formula & space group & system & method & remark & result \\
\hline
W & #223 & migration of the cobalt interstitial & optB86b-vdW on r2SCAN geometries & not checked against measurements; activation energies built on it missed their lab check & migration barrier (in all three dimensions) 0.55 eV \\
first transition state in the aqueous cleavage of the Si-O bond of Si(CH3)(OH)2-OSiH3 (a cluster model of a low-k organosilicate) by HF with acetic acid & - & 3 further explicit waters, etchant at 1 mol/L, its parts already together, associative path; at this point: Si-F forms & B3LYP-D4/C-PCM & - & Si-O distance (bond to the leaving group) 1.704 Å; magnitude of the imaginary frequency 136 cm-1; Si-F distance (forming bond) 2.208 Å; angle between the forming bond and the bond to the leaving group 174 degrees \\